DFT results

compound	symmetry	case	theory	remark	result	measured
Cu2AlGaO4	P-3m1	-	PBE+U	-	mean electron mass 0.44 m_e	-
Ga$_{2}$AsSb	P$\bar{4}$m2, #115	at p = 1 GPa	PBE+D4	doubtful: the gap is so narrow that the bands may be crossed or inverted	computed smallest direct gap 0.065 eV	GaAs0.5Sb0.5 (alloy, F-43m) at ambient pressure: band gap 0.81 eV